Q: What does PBEsol give for rhombohedral In4NP2As (No. 160)?
A: The formation energy is -0.02 eV atom⁻¹.